First-principles data

## VZrN₂ in R3̄m, rhombohedral, under 2 GPa pressure
r2SCAN meta-GGA results
DOS within ~0.2 eV of E_F: 0.482 states/eV per atom
average v_F: 4.308 10⁵ m/s

## purple plague (Al₂Au), -1.6% [001] uniaxial strain
r2SCAN+D3(BJ) results
DOS within ~0.2 eV of E_F: 0.293 states/eV per atom
average v_F: 11.16 10⁵ m/s

## Ba2CdGeO5 in Pmm2, at 12 GPa
DFT (PBE) results
DOS within ~0.2 eV of E_F: 0.157 states/eV per atom

## VAu₄O₄ in I4̄2m, tetragonal, +3% [001] uniaxial strain
DFT (PBEsol) results
DOS within ~0.2 eV of E_F: 0.374 states/eV per atom
E_strain: 2.119 meV per atom
stress along the uniaxial loading direction (positive for tension): 1.666 GPa

## Pd₃Co₇ in P3m1, trigonal
DFT (PBEsol) results
DOS within ~0.2 eV of E_F: 0.918 states/eV per atom
spin polarisation near the Fermi level: -66.88 %
maximum local spin moment: 1.993 μ_B

## PdNiSi2 in Pmc21
r2SCAN meta-GGA results
DOS within ~0.2 eV of E_F: 0.268 states/eV per atom

## WPb2 in P6222
DFT (PBE) results
DOS within ~0.2 eV of E_F: 0.699 states/eV per atom

## NbTiO₄ in Cmmm, orthorhombic
r2SCAN meta-GGA results
DOS within ~0.2 eV of E_F: 0.541 states/eV per atom

## Zr3Fe4Sb2 in P-62m, at 6 GPa
DFT (PBEsol) results
DOS within ~0.2 eV of E_F: 0.792 states/eV per atom

## ordered Hf₀.₅Zr₀.₅Ni₃ in P6̄m2, hexagonal, +3% axial strain along [112̄0] at fixed cross-section
DFT (PBE) results
DOS within ~0.2 eV of E_F: 0.274 states/eV per atom
E_strain: 9.182 meV per atom

## NbCrC₂ in P4/mmm, tetragonal
revPBE results
DOS within ~0.2 eV of E_F: 0.534 states/eV per atom
average v_F: 3.300 10⁵ m/s
spin polarisation near the Fermi level: 41.18 %
G_Hill: 165.1 GPa
Young's modulus (Voigt–Reuss–Hill average): 405.0 GPa
second-order elastic constant C11: 487.2 GPa

## HfCo₂Si₂ in I4/mmm, tetragonal, -4.5% biaxial strain in (001), no Poisson relaxation
rSCAN results
DOS within ~0.2 eV of E_F: 0.375 states/eV per atom

## TaTiO₄ in P4̄m2, tetragonal
DFT (PBEsol) results
DOS within ~0.2 eV of E_F: 0.738 states/eV per atom
spin polarisation near the Fermi level: 81.78 %
maximum local spin moment: 0.666 μ_B

## Ni2Si in Fm-3m
DFT (PBEsol) results
DOS within ~0.2 eV of E_F: 0.683 states/eV per atom
average v_F: 4.427 10⁵ m/s

## Hf2Ti7 in Amm2, +3% uniaxial strain along [100], other dimensions held
DFT-LDA results
DOS within ~0.2 eV of E_F: 0.976 states/eV per atom
E_strain: 10.03 meV per atom
stress along the uniaxial loading direction (positive for tension): 7.088 GPa

## Pb₂NCl in R3̄m, rhombohedral
DFT (PBE) results
DOS within ~0.2 eV of E_F: 0.118 states/eV per atom